Computed values

wurtzite AlN [P63mc], vacancy of N, charge +2, spin 1/2, about C3v symmetry, nucleus: Al with 4 N at 1.87 to 1.92 Å, 2.97 Å from the atom with the most spin, mean of 6 alike by r²SCAN on HSE06 geometries (remark: rough, as it's sensitive to the k-mesh; the isotropic part lacks core polarization) → isotropic component of the aluminum-27 hyperfine interaction 7.84 MHz, axial part b of the aluminum-27 hyperfine interaction (A∥ = A_iso + 2b) 0.56 MHz
alpha-Al2O3 [R-3c], interstitial W, charge +1, spin 1/2, about Ci symmetry, nucleus: Al with 6 O at 1.83 to 2.01 Å, 2.86 Å from the atom with the most spin, mean of 2 alike by HSE06 (remark: the isotropic part lacks core polarization) → isotropic component of the aluminum-27 hyperfine interaction 7.40 MHz, axial part b of the aluminum-27 hyperfine interaction (A∥ = A_iso + 2b) 0.52 MHz